DFT results

Ca3EuSn8 (space group P-3m1) by PET-OMat-S (machine-learned potential) -> V/N 31 Å³/atom